Calculated properties

When Sc2Ni4GaGe3 [P-4m2] is calculated with LDA, the DOS near EF (about ±0.4 eV) is 0.620 states/eV per atom.

We ran LDA on a chromium-on-cobalt substitution in CoSn2 [I4/mcm] (1 in 8) (remark: doubtful: it includes the strain energy of another functional's geometry) and found that its substitution energy is 1.3 eV.

When a (10-10) thin film of In2MgSc3 (about 9 Å thick ({211} on the underlying cubic axes), with Pb for the outermost In) is calculated with HSE06, the calculated E_gap is 0.0 eV.

When a calcium-on-strontium substitution in Al6SrZn2 [P4/mmm] (1 in 4) is calculated with r²SCAN+SOC, the substitution energy is -0.1 eV.

We ran r2SCAN on Sc5Ru4Ga [P4/mmm] and found that its DOS near EF (about ±0.4 eV) is 0.650 states/eV per atom.

We ran GAM on the In8Sn3 (100) surface [C2/m] (10.2 Å film) (remark: doubtful: it includes the strain energy of another functional's geometry) and found that its surface formation energy is 0.5 J/m2.

We ran HISS on AlNi5 [P-62m] and found that its calculated E_gap is 0.0 eV.

We ran HSE06 on the Nb4W3 (0001) surface [R-3m] (13.0 Å film) and found that its calculated E_gap is 0.0 eV.

We ran HSE06 on an arsenic-on-phosphorus substitution (site 1 of 3) in Ca2Ir3P4Rh [C222] (1 in 12) and found that its DOS near EF (about ±0.4 eV) is 0.293 states/eV per atom.

We ran r²SCAN+D3(BJ) on Re2S3Se3Ti [Cm] and found that its cell volume per atom is 19 Å³ per atom.

When Hf3ZrRh2 [P4mm] is calculated with optB88-vdW, the DOS near EF (about ±0.4 eV) is 0.775 states/eV per atom.

When a neutral O interstitial in SrSnGeO5 [C2/c] (32-atom cell) is calculated with HSE06, the calculated widest band gap in the vicinity of the Fermi level is 3.995 eV and the calculated HOMO-LUMO energy gap ΔEHL is 3.995 eV.

When Al2Cu4GaInS8 [Amm2] is calculated with HLE16, the photon energy at which the absorption coefficient reaches 10 μm⁻¹ is 3.086 eV, the R at 589 nm is 17.99 %, the real part of the complex refractive index at 589 nm is 2.470, the imaginary refractive index (589 nm) is 0.077, the real part of the complex refractive index at 193 nm is 2.075 and the imaginary refractive index (193 nm) is 1.323.

When the (11-20) surface of Zr4C2TeSe [P-6m2] (5.2 Å film) is calculated with HSEsol, the calculated E_gap is 0.0 eV.

When a neutral In-on-Pt antisite (site 2 of 3) in La2Pt4InSi3 [P-4m2] (30-atom cell, from the pure elements) is calculated with HSE06 (remark: doubtful: it includes the strain energy of another functional's geometry), the defect formation enthalpy ΔHf is 1.7 eV.

When CsF2 [I4/mmm] is calculated with r2SCAN, the unit cell dimension a is 4.136 angstrom and the length of lattice vector c is 16.15 angstrom.